1T-SnSe₂ [P3̄m1, No. 164], 2D sheet, layer number N = 1 by PBE+D3(BJ) → heat of formation -0.27 eV atom⁻¹
CrBr₃, 2D sheet by GGA-PBE → heat of formation -0.93 eV atom⁻¹
orthorhombic SnGeO₄ [Pmmm, No. 47] by PBEsol+D3(BJ) → heat of formation -1.64 eV atom⁻¹
tetragonal TaSi₂ [I4/mmm, No. 139] by r²SCAN (remark: doubtful: it includes the strain energy of another functional's geometry) → heat of formation -0.37 eV atom⁻¹; vs lab value: TaSi2 (hexagonal, P6222): formation enthalpy -28.5 kcal/mol (298 K)
HfSnGe4Si2O16 [Cm] by GGA-PBE → heat of formation -1.93 eV atom⁻¹
2H-WSSe [P6₃mc, No. 186], 2D sheet, layer number N = 1 by PBE+D3(BJ) → heat of formation -0.63 eV atom⁻¹
rhombohedral Hf₃Ge₃N₈ [R3, No. 146] by GGA-PBEsol (remark: doubtful: it includes the strain energy of another functional's geometry) → heat of formation -0.78 eV atom⁻¹
alpha-quartz SiO₂ by GGA-PBE (remark: doubtful: it includes the strain energy of another functional's geometry) → heat of formation -2.80 eV atom⁻¹; vs lab value: formation enthalpy -910.9 kJ/mol (low quartz (α-quartz), 298 K)
tetragonal KLaHf₂O₆ [I4̄2m, No. 121] by SevenNet-0 (machine-learned potential) → heat of formation -3.32 eV atom⁻¹
monoclinic W₃Mo₂ [C2/m, No. 12] by GGA-PBEsol → heat of formation 0.00 eV atom⁻¹
SnGe2Te2Se [P1] by r²SCAN (remark: doubtful: it includes the strain energy of another functional's geometry) → heat of formation -0.13 eV atom⁻¹
hexagonal TiCo₆Si₆ [P6/mmm, No. 191] by GGA-PBEsol → heat of formation -0.64 eV atom⁻¹
monoclinic HfTiSi₂ [P2₁/m, No. 11] by PET-OMAD-S (machine-learned potential) → heat of formation -0.86 eV atom⁻¹
monoclinic SiGeCOS [Cc, No. 9] by LDA (remark: doubtful: it includes the strain energy of another functional's geometry) → heat of formation -0.59 eV atom⁻¹
YThP4 [Pmn21] by PET-OMat-S (machine-learned potential) → heat of formation -1.01 eV atom⁻¹
MnCoSn2O6 [R3] by rSCAN (remark: not the ground state; doubtful: it includes the strain energy of another functional's geometry) → heat of formation -1.76 eV atom⁻¹
Zr2VSe6, sheet by LDA (remark: doubtful: it includes the strain energy of another functional's geometry) → heat of formation -1.05 eV atom⁻¹
Sr2CoH6 [Fm-3m] by GGA-PBE → heat of formation -0.48 eV atom⁻¹
TaNbO5 [P21/m] by GGA-PBEsol → heat of formation -2.83 eV atom⁻¹
monoclinic PdIr₃Co₆ [Pm, No. 6] by SevenNet-0 (machine-learned potential) → heat of formation 0.09 eV atom⁻¹
monoclinic YSc₂N₃ [P2/m, No. 10] by GGA-PBEsol → heat of formation -1.96 eV atom⁻¹
ReWMo2P4As4 [P1] by SCAN (remark: doubtful: it includes the strain energy of another functional's geometry) → heat of formation -0.25 eV atom⁻¹
orthorhombic ThNi [Pnma, No. 62] by r²SCAN → heat of formation -0.39 eV atom⁻¹
ferroelectric LiNbO₃ by GGA-PBE (remark: doubtful: it includes the strain energy of another functional's geometry) → heat of formation -2.58 eV atom⁻¹; vs lab value: formation enthalpy -2.8299 eV/atom (hexagonal, 298 K)
rhombohedral BiSb₃Se₆ [R3m, No. 160] by PBE+D3 (remark: doubtful: it includes the strain energy of another functional's geometry) → heat of formation -0.29 eV atom⁻¹
monoclinic Zn₄Sn₃GeO₁₂ [Cm, No. 8] by GGA-PBEsol (remark: doubtful: it includes the strain energy of another functional's geometry) → heat of formation -1.39 eV atom⁻¹
monoclinic W₂ZrMoTe₈ [Pm, No. 6] by LDA (remark: doubtful: it includes the strain energy of another functional's geometry) → heat of formation -0.27 eV atom⁻¹
monoclinic CdBiO₂Cl [P2₁/m, No. 11] by MACE-MPA-0+D3(BJ) (machine-learned potential) → heat of formation -1.42 eV atom⁻¹
monoclinic In₃GaSe₄ [Cm, No. 8] by SevenNet-0+D3(BJ) (machine-learned potential) → heat of formation -0.51 eV atom⁻¹
triclinic BaCdAs₂O₇ [P1̄, No. 2] by GGA-PBE (remark: doubtful: it includes the strain energy of another functional's geometry) → heat of formation -1.62 eV atom⁻¹
hexagonal HfZr [P6̄m2, No. 187] by PET-OMat-S (machine-learned potential) → heat of formation 0.00 eV atom⁻¹
trigonal Pb₂SSe [P3m1, No. 156] by TPSS (remark: doubtful: it includes the strain energy of another functional's geometry) → heat of formation -0.53 eV atom⁻¹